r2SCAN predicts that Sr3Sc2MoO9 [C2/m] has an electron mass (at 9° from c) of 1.4 m_e, an electron mass (along b) of 2.2 m_e and an electron mass (at 9° from the normal to the bc plane) of 4.5 m_e.
r2SCAN+rVV10 predicts that ordered K0.5Na0.5MgSb [P4mm, #99] has a volume of 29 Å³/atom.